First-principles data

Crystal; Symmetry; Case; Method; Remark; Quadrupole coupling eQVzz/h of ¹¹⁵In [MHz]
InGaZnO4; P2/m; Fe_Ga center, Ga and Zn ordered in rows, charge +1, spin 2, about Cs symmetry, nucleus: In with 6 O at 2.13 to 2.33 Å, 3.66 Å from the atom with the most spin, mean of 2 alike; r2SCAN on HSE06 geometries; the sign means little, as η is near 1; 180